Computed values

According to TASK, V_O near the a-HfO₂/a-In₂O₃ interface (1.7 Å from interface 2 in a-HfO₂, coordinated by 3 Hf and 1 In) (remark: one site in one model; shallow levels aren't counted; a nearby site is lower; a lower state of another sort isn't counted; a lower structure may be missing) has a stable charge state q for any E_F in the a-In₂O₃ gap of 2 e.